{"formula": "Si: the Si(001) surface with 3 N and 2 O added, structure fdc84d", "xc": "PBEsol", "energy from the start [eV]": -4.86}
{"formula": "HfO2: polar orthorhombic HfO2 with 4 C and 1 N added, and 3 O removed, in charge state +1, structure 7e15a9", "xc": "PBEsol", "energy from the start [eV]": -0.87}